Calculated properties

Q: What does r²SCANh give for Mn2Li3NaBr4Cl4 [Pm] (remark: doubtful: it includes the strain energy of another functional's geometry)?
A: The enthalpy of mixing ΔH_mix from the Pmm2 end members Li2MnBr2Cl2 and Na2MnBr2Cl2 is -0.290 meV per atom.